DFT results

We ran PBEsol ΔSCF on r²SCAN+rVV10 geometries on a surface Mg atom (bonded to 5 O, and to O of the adsorbate; 0.1 Å above the adsorbate-free surface's top heavy atom) beside intact adsorbed acetic acid on clean MgO(100) (adsorption density 0.71 nm⁻²) (remark: its calibration, in a metal, may not carry over; at best metastable, as a reacted form is lower) and found that its core-level Mg 2p3/2 binding energy (from the vacuum level of the adsorbate-free surface, calibrated to one measured line) is 53.59 eV.